First-principles data

We ran r2SCAN with HSE06 band edges on a substitutional W impurity at the Al site (W_Al) in cubic GaAl3P4 (space group P-43m) (chemically ordered alloy, growth conditions giving the lowest formation energy, Δμ(W) = -0.43 eV, Δμ(Al) = -1.08 eV with respect to elemental W and Al) (remark: the defect may not keep this charge in a larger cell; not checked against measurements) and found that its formation energy (charge +3, Fermi level at VBM) is 1.72 eV.